{"compound": "hydroxylated m-HfO2(001) surface at a bridging OH coverage of 7.6 nm⁻²", "system": "band of the O-H stretch of weakly hydrogen-bonded OH bonded to two Hf (one mode per cell) at the reacting site before the step O-H* + O-MoO2Cl* → (O)2MoO2* + HCl (earlier: MoO2Cl2 binds at O-H and loses Cl as HCl), 1.1 nm² surface cell", "method": "r2SCAN+rVV10", "mean length of the bonds involved in the stretch [angstrom]": 0.965, "Cartesian force constant of the bonded pair projected onto the bond axis [eV/Å²]": 47.5, "H···Cl H-bond distance [angstrom]": 2.48}
{"compound": "(101) surface of α-cristobalite SiO2 with 4.9 Q³ silanols/nm²", "system": "band of the Si-O stretch of OH bonded to Mo and Si (mixed with the bend of OH bonded to Si; motion of the slab's own bonds; 2 modes per cell) at the reacting site after the step Mo(CO)6 → Mo(CO)5* + CO, 1.6 nm² surface cell", "method": "r2SCAN+rVV10", "remark": "the product may have lower forms", "mean length of the bonds involved in the stretch [angstrom]": 1.651, "Cartesian force constant of the bonded pair projected onto the bond axis [eV/Å²]": 22.3, "fraction of the band's vibrational character from the assigned motion [%]": 45}
{"compound": "Si(100)-(2×1), with one OH and one H on each dimer, and every OH on the same side of the row", "system": "band of the C-C stretch of CH3 bonded to C (mixed with the rock of CH3 bonded to C; the higher in wavenumber of 2 such; 2 modes per cell) at the reacting site after the step O-H* + Hf(NEtMe)4 → O-Hf(NEtMe)3* + HNEtMe, 1.2 nm² cell", "method": "rev-vdW-DF2", "remark": "the product may have lower forms", "mean length of the bonds involved in the stretch [angstrom]": 1.530}
{"compound": "NH2/NH-terminated β-Si3N4(0001) (6.0 NH2 nm⁻², 6.0 NH nm⁻²)", "system": "band of the Si-N stretch of NH bonded to Hf and Si (one mode per cell) at the reacting site after the step N-H* + Hf(NMe2)4 → N-Hf(NMe2)3* + HNMe2, 1.5 nm² surface cell", "method": "rev-vdW-DF2", "remark": "the product may have lower forms", "mean length of the bonds involved in the stretch [angstrom]": 1.714}
{"compound": "Ru(0001), with a quarter layer of O in hcp hollows (2×2)", "system": "band of the antisymmetric Ru-O stretch of O bonded to In and three Ru (2 modes per cell) at the reacting site after the step InMe3 → InMe2* + Me*, 1.0 nm² surface cell", "method": "DFT-PBEsol", "remark": "another conformer than in r2SCAN+rVV10; the product may have lower forms", "mean length of the bonds involved in the stretch [angstrom]": 2.068}
{"compound": "bare germanium (001) surface with a 2×1 reconstruction", "system": "band of the symmetric P-H stretch of PH2 bonded to Ge (one mode per cell) at the reacting site after the step PH3(g) → PH2* + H* (at the two atoms of one dimer (bare Ge and bare Ge)), 2.6 nm² surface cell", "method": "rev-vdW-DF2", "remark": "the product may have lower forms", "mean length of the bonds involved in the stretch [angstrom]": 1.438}